Calculated properties

HfS2 in P-6m2 / TASK / median of the energy distribution of optical transitions 6.505 eV
PtN2O2 in R-3m, +2.4% uniaxial strain along [1-100] / rev-vdW-DF2 / median of the energy distribution of optical transitions 4.436 eV / E_strain 4.145 meV per atom / σ (uniaxial, tension positive) 4.224 GPa
HfSi₃C₄ in Amm2, Imm2 order with 42% unlike pairs / AK13 / median of the energy distribution of optical transitions 6.292 eV
HgBe4S5 in I-4 / HSE06+BSE / median of the energy distribution of optical transitions 6.809 eV
Ca₂CuInO₃S in P4/nmm / PBEsol / median of the energy distribution of optical transitions 5.804 eV
Rb3CoH6 in Fm-3m / optB86b-vdW / median of the energy distribution of optical transitions 6.121 eV
InSiTe₃ in P3̄1m, +1.5% shear strain between [11-20] and [1-100] / r2SCAN+D3(BJ) / median of the energy distribution of optical transitions 3.610 eV / E_strain 0.614 meV per atom / shearing stress 0.420 GPa
B₂Al₃InN₆ in P1 / PBEsol / median of the energy distribution of optical transitions 8.110 eV
BaBiSe2F in P4/nmm / HSE06+BSE / median of the energy distribution of optical transitions 1.800 eV
Y2Ga4ScAlN8 in Amm2, -2% uniaxial strain along [001] / r2SCAN / median of the energy distribution of optical transitions 6.445 eV
BeMg₂SeTe₂ in Imm2 / HSE06+BSE / median of the energy distribution of optical transitions 5.057 eV
Zn₆STe₅ in P3m1 / r2SCAN / median of the energy distribution of optical transitions 4.975 eV